| crystal | space group | case | method | remark | ΔH_f [eV atom⁻¹] | experiment |
|---|---|---|---|---|---|---|
| hexagonal MgAu₂Al intermetallic | P6₃/mmc | - | r2SCAN+D3(BJ)-ATM | doubtful: it includes the strain energy of another functional's geometry | -0.52 | - |
| rhombohedral As4 Bi3 Ga4 In4 Sb1 | R3m | - | PBEsol | - | -0.08 | - |
| monoclinic W₂MoReS₈ (tungsten molybdenum rhenium sulfide) | Pm | nanosheet, 1-layer | PBEsol | doubtful: it includes the strain energy of another functional's geometry | -0.76 | - |
| tetragonal K₂AlF₅ (potassium pentafluoroaluminate) | P4/mmm | - | r2SCAN | - | -3.50 | - |
| Pt4Si3Ge | Pm | - | PBEsol | - | -0.68 | - |
| orthorhombic Co₂NiSi₆ (cobalt nickel silicide) | Immm | - | LDA | - | -0.60 | - |
| rock-salt sodium bromide | - | - | AM05 | - | -1.68 | formation enthalpy = -361.3 kJ/mol (cubic, 298 K) |
| rhombohedral Ag₂FeNi₃O₈ (silver iron nickel oxide) | R-3m | - | PBEsol | - | -0.76 | - |